Computed values

formula & symmetry & system & method & remark & result \\
\hline
clean TiN(100) & - & reaction triazole → C2H2N3* + H* (by N-H scission, on the surface's metal atoms; triazole = 1,2,4-triazole), 1.16 nm² supercell & RPBE//r²SCAN+rVV10 & not checked against measurements & reaction energy from the separated reactants to the adsorbed products -0.66 eV \\
Al–Cl scission on Al/Co-terminated CoAl(110) (*Al(CH$_3$CH(CH$_2$)CH$_3$)Cl → *Al(CH$_3$CH(CH$_2$)CH$_3$) + *Cl) & - & - & optB88-vdW//rev-vdW-DF2 & this method puts whole depositions too far uphill & reaction energy with each species adsorbed separately -0.16 eV \\
Mo$_3$Al & Pm$\bar{3}$n, cubic & freestanding [100]-oriented nanowire, 0.48 nm in diameter,, Al$_2$Mo$_4$ per period, 6 atoms in total & r2SCAN & - & mean bond-length relaxation (d$_{relaxed}$ − d$_{ideal}$)/d$_{ideal}$ from the ideal cut -5.8 %; maximum transverse internuclear separation d$_{max}$ in the wire 3.8 Å \\
gaseous RuHF3 & - & name: trifluorohydridoruthenium & ωB97M-V//ωB97X-D3(BJ) & a ground state's spin is unsure & electronic energy of the triplet state with respect to the singlet state 0.11 eV \\
lutetium and tantalum co-doped Hf$_{0.5}$Zr$_{0.5}$O$_2$, antipolar orthorhombic phase (Pbca), at 6.25% and 6.25% of cation sites, respectively & - & relaxed lattice parameters and positions (zero stress), one Hf$_{14}$Zr$_{14}$Lu$_2$Ta$_2$O$_{64}$ SQS, no configurational averaging & r2SCAN & not checked against measurements & shortest pseudocubic lattice parameter 5.027 Å; intermediate pseudocubic lattice parameter 5.084 Å; longest pseudocubic lattice constant 5.248 Å \\
gaseous NI3 & - & name: nitrogen triiodide & ωB97M-V//ωB97X-D3(BJ) & - & first vertical ionization energy 8.72 eV \\
Al(CH3CH(CH2)CH3)2(hfac) adsorbed on Al-terminated θ-CuAl2(001) & - & hfac: hexafluoroacetylacetonate & RPBE//rev-vdW-DF2 & the same calculation in rev-vdW-DF2 missed its lab check & adsorption energy E$_{ads}$ (negative = bound) -0.43 eV; formation energy w.r.t. Al(s) + CH$_4$(g) + H$_2$O(g) + HF(g) + H$_2$(g) 15.80 eV \\
pre-reactive complex for gas-phase ligand exchange between RuF5 and AlCl3 to form RuClF4 and AlCl2F & - & spin multiplicity 4 & r²SCAN-D4//ωB97X-D3(BJ) & not checked against measurements; spin-contaminated & relative enthalpy ΔH at 298 K (isolated reactants taken as zero) -80.2 kJ mol⁻¹ \\
aqueous-phase Si–H scission by HF$_2$⁻ in the Si(SiH$_3$)$_2$(OH)-H cluster model of Si & - & 3 additional explicit water molecules, 1 M etchant, associative mechanism & ωB97M-V/SMD//B3LYP-D4 & this method missed its lab check & electronic energy of the reactant complex relative to the isolated reactants -41.9 kJ mol⁻¹; electronic energy of TS1 (Si–F bond formation) relative to the isolated reactants -15.1 kJ mol⁻¹; electronic energy of the intermediate (IM, adduct) relative to the separated-reactant asymptote -27.9 kJ mol⁻¹; TS2 electronic energy referenced to the free reactants (Si-H bond-breaking and H-transfer step) 0.6 kJ mol⁻¹; product complex (PC) electronic energy relative to infinitely separated reactants -95.8 kJ mol⁻¹ \\
an O vacancy near the interface of amorphous Al2O3 on amorphous InGaZnO4 & - & 1.4 Å into the amorphous Al2O3 from interface 2 & HSE06 & one site in one model; one charge is only metastable; a nearby site is lower; a lower state of another sort isn't counted; a lower structure may be missing; this method missed its lab check & thermodynamic transition level ε(+2/+1) relative to the valence band maximum of amorphous InGaZnO$_4$ 4.52 eV; thermodynamic transition level ε(+2/0) relative to the valence band maximum of amorphous InGaZnO$_4$ 3.57 eV \\
wurtzite AlN & - & substitutional As impurity at the Al site, charge +1, spin 1/2, about Cs symmetry, nucleus: N with 1 As at 1.92 Å and 3 Al at 1.93 to 1.95 Å, 3.19 Å from the atom with the most spin & HSE06 & this charge is never the stable one & ¹⁴N isotropic hyperfine coupling constant 30.9 MHz; b(¹⁴N) in A∥ = a + 2b 4.19 MHz; ¹⁴N nuclear quadrupole coupling constant 2.63 MHz; nuclear quadrupole coupling asymmetry η 0.05; spin density integrated over the atom's Voronoi cell 0.080 electrons; PAW-sphere s spin population of the atom 0.010 electrons \\
the reaction MoNF* + H* → MoN* + HF* on Mo/N-terminated β-Mo2N(001) & - & - & RPBE//rev-vdW-DF2 & the saddle is only one stage's, and another may be higher; DFT didn't follow the whole path; the top lies below the separated reactants or products & activation barrier with respect to the separately adsorbed reactants 2.09 eV \\
elementary step Rh(CH$_2$CHCH$_2$)(CO)$_2$* + O* → Rh(CO)$_2$* + CH$_2$CHCH$_2$O* on Rh(111) & - & - & RPBE//rev-vdW-DF2 & the saddle is only one stage's, and another may be higher; DFT didn't follow the whole path & activation barrier with respect to the separately adsorbed reactants 1.81 eV \\
ordered Hf$_{0.5}$Zr$_{0.5}$O$_2$ & Cmmm, orthorhombic & substitutional Ga impurity at the Hf site & r2SCAN & this charge state isn't settled & Ga site-projected magnetic moment inside the PAW augmentation sphere, defect charge +2 -0.01 Bohr magnetons; Ga site-projected magnetic moment inside the PAW augmentation sphere, defect charge -2 0.16 Bohr magnetons \\
free-standing (10$\bar{1}$0)-cut membrane of corundum-structured Al$_2$O$_3$ (R$\bar{3}$c) comprising 8 cationic layers & - & indexed on a 4.8 × 4.8 × 13.0 Å cell, 2×1 cell, bare, doped with 1 Y for Al per 123 Å² cell, dopants in the second cation layer & r²SCAN on r²SCAN+rVV10 geometries & the same calculation in r2SCAN+rVV10 missed its lab check & segregation energy ΔE$_{seg}$ (zero for Y at the film centre, negative = more stable) -2.770 eV per Y \\
the reaction NbCp(CO)* → Nb(CO)* + (Cp)* on Si-terminated NbSi2(10-12) & - & - & RPBE//rev-vdW-DF2 & this method puts whole depositions too far uphill; the surface itself rearranges & reaction energy with each species adsorbed separately 1.26 eV \\
adsorbed BCl on Mo(321) & - & - & RPBE//rev-vdW-DF2 & the same calculation in rev-vdW-DF2 missed its lab check; some starts fell apart, so it may be short-lived & formation energy (gas-phase references: BH$_3$, HCl, H$_2$) -2.37 eV \\
gaseous Ni(OH)(Me-amd) & - & name: (N,N'-dimethylacetamidinato)(hydroxo)nickel & B2GP-PLYP-D3(BJ)//ωB97X-D3(BJ) & the singlet is spin-contaminated, so the true gap may differ much & triplet-to-singlet electronic energy change 0.53 eV \\
the gas-phase dissociative ionization e⁻ + WClBr2 → WBr2⁺ + Cl + 2 e⁻ & - & - & PBE0-D3(BJ)//ωB97X-D3(BJ) & not checked against measurements & 0 K thermochemical threshold energy 12.28 eV \\
amorphous InGaZnO4 of low density (5.24 g/cm³) & - & O atom (neighbours Ga at 1.85 Å (which has 4 O), Ga at 1.86 Å (4 O), In at 2.14 Å (5 O)), defect-free, quenched sample 7 & HSE06 ΔSCF on r²SCAN geometries & not checked against measurements; a learned potential made the glass & E$_B$(O 1s) − ⟨E$_B$(O 1s, defect-free film)⟩ 0.26 eV \\
gas-phase dissociative ionization e⁻ + B(CH2SiMe3)Cl2 → BCl2⁺ + CH2SiMe3 + 2 e⁻ & - & - & PBE0-D3(BJ)//ωB97X-D3(BJ) & not checked against measurements & 0 K thermochemical threshold energy 11.98 eV \\
Sn(NMe2)4 adsorbed on bare β-Ga2O3(010) & - & non-dissociative adsorption, θ = 0.73 nm⁻² & RPBE-D3//r²SCAN+rVV10 & not checked against measurements; partly dissociated, with a bond stretched by over 18%; the surface is metastable, as it has a lower form & adsorption energy (negative if bound) -3.79 eV \\
Si(001)-(2×1):H with a single As atom directly beneath the reaction site & - & reaction H* + H* → H2(g) (recombinative desorption) at the two atoms of one dimer (Si-H and Si-H), 2.36 nm² surface cell & rev-vdW-DF2//r²SCAN+rVV10 & not checked against measurements; its electronic state is in doubt & overall reaction energy, products separated 1.16 eV; ΔE(ads. products), pre-desorption reaction energy 1.12 eV; desorption energy of the volatile product 0.04 eV \\
gas-phase reaction AlH2(CH2CHCH2) → AlH(CH2CHCH2) + H & - & - & a collision-limit estimate on ωB97M-V//PBE0-D3(BJ) with Lindemann falloff & not checked against measurements & lg(k$_{upper}$ / s⁻¹) at 300 °C, 100 Pa of N$_2$ -15.3 \\